- lithium barium phosphide LiBaP in P-6m2: HSE06 theoretical electronic band gap 1.36 eV